According to r²SCAN+rVV10, 4H-SiC(0001), with one H on each top Si atom, after adsorbing 12.2 O per nm² (cell area 0.98 nm²) (remark: a rebuilt layer, which a real surface needn't reach; from a provisional projection; on the hexagonally stacked one of this polytype's two terraces) has a back-bond strength as mean ICOHP before modification, Si–C bonds that stay intact at surface Si bonding to 1 added O of -7.08 eV and a mean ICOHP of remaining silicon–carbon back bonds after the modification at surface Si attached to 1 added O of -7.31 eV.